Calculations on the (110) facet of tetragonal BeZnO2 (I-42d, #122) (6.1 Å film) with LDA yield a VBM depth below vacuum of 6.67 eV. With r2SCAN+D3(BJ), we obtain for the (001) surface of α-cristobalite SiO2 (P41212) (7.0 Å film) a VBM depth below vacuum of 8.42 eV. Experiment gives SiO2 (amorphous) an ionisation energy of 9.4 eV. With HSE06@PBE, we obtain for the (11-20) facet of trigonal HgZnSSe (P3m1, #156) (8.1 Å film) a VBM depth below vacuum of 6.50 eV. Calculations on a sheet of ZrNCl with PBE yield a VBM depth below vacuum of 6.82 eV. With r2SCAN, we obtain for the (11-20) facet of akimotoite (MgSiO3) (4.7 Å film) a VBM depth below vacuum of 6.93 eV. Calculations on the (110) facet of chalcopyrite CuGaSe2 (I-42d, #122) (7.9 Å film) with PBE yield a VBM depth below vacuum of 5.11 eV. With HSE06, we obtain for the (110) facet of rock-salt CaSe (10.5 Å film) a VBM depth below vacuum of 4.84 eV. Calculations on a (010)-oriented slab of Ta2O5 (about 13 Å thick) with HSE03 yield a VBM depth below vacuum of 6.49 eV. Calculations on an isolated sheet of CrBr2Cl with PBE yield a VBM depth below vacuum of 6.30 eV. With HSE06@PBE, we obtain for the (0001) facet of hexagonal K3P (P6_3/mmc, #194) (10.1 Å film) a VBM depth below vacuum of 2.54 eV. Calculations on the (11-20) facet of trigonal Zn4S3Se (P3m1, #156) (7.6 Å film) with LDA yield a VBM depth below vacuum of 6.23 eV. Calculations on an isolated sheet of monoclinic AsP (C2, #5) (2 layers) with PBE+D3 yield a VBM depth below vacuum of 4.35 eV. Calculations on the (11-20) surface of ZnGeCSe (R3m) (3.5 Å film) with vdW-DF2 yield a VBM depth below vacuum of 5.31 eV. Calculations on an isolated sheet of Zr2SeS3 with HSE06@PBE yield a VBM depth below vacuum of 6.68 eV. With PBEsol, we obtain for the (110) facet of tetragonal MgZnO2 (P4/mmm, #123) (12.7 Å film) a VBM depth below vacuum of 4.56 eV. With HSE06, we obtain for the (010) facet of orthorhombic TiGeO4 (Cmmm, #65) (9.6 Å film) a VBM depth below vacuum of 8.53 eV. With PBE+D3(BJ), we obtain for a sheet of 1T-HfSe2 (P-3m1) (5 layers) a VBM depth below vacuum of 5.43 eV. Calculations on the (010) surface of SnGe2N4 (P21/m) (4.8 Å film) with PBEsol yield a VBM depth below vacuum of 5.92 eV. With PBEsol, we obtain for the (110) facet of half-Heusler ScAuSn (4.5 Å film) a VBM depth below vacuum of 4.15 eV. Calculations on the (10-10) facet of trigonal Zn3Si2GeN6 (P31m, #157) (9.4 Å film) with PBE yield a VBM depth below vacuum of 5.13 eV. With HSEsol, we obtain for an isolated sheet of BaSrBi4O8 (remark: doubtful) a VBM depth below vacuum of 5.78 eV. With PBEsol, we obtain for the (11-20) surface of HgZnSeTe (R3m) (8.6 Å film) a VBM depth below vacuum of 5.31 eV. Calculations on the (110) surface of BaZnF4 (Cmc21) (12.1 Å film) with r2SCAN yield a VBM depth below vacuum of 6.37 eV. With rev-vdW-DF2, we obtain for a sheet of Hf4S5Se3 (Cm) (1 layer) a VBM depth below vacuum of 6.05 eV.